Calculated properties

When a sheet of In4Ga2Se5S (Cm) (1 layer) is calculated with HSE06@PBE (remark: doubtful), the ionization potential is 6.45 eV.
When the (11-20) surface of K4ZnAs2 (R-3m) (11.4 Å film) is calculated with PBEsol+D3(BJ), the ionization potential is 2.27 eV.
When the (100) surface of TiCrO4 (Pmn21) (8.7 Å film) is calculated with r²SCAN, the ionization potential is 5.98 eV.
When the (11-20) surface of SrCdZnAs2 (P3m1) (4.3 Å film) is calculated with HSE06@PBE, the ionization potential is 4.70 eV.
When the (100) surface plane of BiTaTe$_4$ (#31) (3.9 Å thick film) is calculated with GGA-PBEsol, the ionization potential is 5.52 eV.
When a free-standing 2D crystal of SnPb$_3$O$_4$ (#107) (2 layers thick) is calculated with LDA (remark: doubtful), the ionization potential is 5.01 eV.
We ran PBE+D3 on the (11$\bar{2}$0) surface plane of Mg$_2$ZnS$_3$ (#164) (3.6 Å thick film) and found that its ionization potential is 5.55 eV.
We ran GGA-PBE on the (100) surface plane of Li$_3$PS$_4$ (#121) (5.6 Å thick film) and found that its ionization potential is 5.72 eV.
We ran HSE06@PBE on the (001) surface plane of Si (#12) (H-terminated 14.1 Å slab) and found that its ionization potential is 5.07 eV.
When a (110)-oriented film of GaP (approx. thickness 12 Å, Sb instead of the outermost P) is calculated with PW91, the ionization potential is 4.00 eV.
We ran LDA on the (11$\bar{2}$0) surface plane of ordered Ga$_{0.75}$Al$_{0.25}$As (#156) (8.0 Å thick film) and found that its ionization potential is 5.40 eV.
When the (11$\bar{2}$0) surface plane of YAlO$_3$ (#167) (5.3 Å thick film) is calculated with LDA, the ionization potential is 6.70 eV.